crystal & system & functional & remark & E_th (thermochemical, 0 K) [eV] \\
\hline
gas-phase dissociative ionization e⁻ + c-C4HF7 → C4HF6⁺ (SMILES F[C]1C(F)C(F)(F)C1(F)F) + F + 2 e⁻ & parent molecule: heptafluorocyclobutane & ωB97M-V//ωB97X-D3(BJ) & - & 14.37 \\
gas-phase electron-impact dissociative ionization e + TaHF3 → TaHF2⁺ + F + 2e & - & B2GP-PLYP-D3(BJ)//ωB97X-D3(BJ) & not checked against measurements & 14.12 \\
gas-phase dissociative ionization e⁻ + tBuOH → (CH3)2COH⁺ + CH3 + 2 e⁻ & parent molecule: tert-butanol & CCSD(T)//ωB97X-D3(BJ) & - & 9.83 \\
gas-phase dissociative ionization e⁻ + GeF(dmamp) → Ge(dmamp) + F⁺ + 2 e⁻ & dmamp: 1-dimethylamino-2-methyl-2-propoxo & ωB97M-V//ωB97X-D3(BJ) & not checked against measurements & 23.20 \\
gas-phase dissociative ionization e⁻ + GeH3(OMe) → GeH2(OMe)⁺ + H + 2 e⁻ & - & ωB97M-V//ωB97X-D3(BJ) & not checked against measurements & 10.73 \\
gas-phase dissociative ionization e⁻ + RhCp(C2H4)2 → Rh(C2H4)2⁺ + Cp + 2 e⁻ & - & r2SCAN-D4//ωB97X-D3(BJ) & not checked against measurements; a ground state's spin is unsure & 10.24 \\
electron-impact ion-pair formation from gas-phase Ti(SH)2 yielding Ti(SH)⁺ and SH⁻ & - & B2GP-PLYP-D3(BJ)//ωB97X-D3(BJ) & not checked against measurements & 8.22 \\
gas-phase dissociative ionization e⁻ + BMe2(NHMe) → BMe2 + NHMe⁺ (rearranged) + 2 e⁻ & - & B2GP-PLYP-D3(BJ)//ωB97X-D3(BJ) & not checked against measurements & 11.48 \\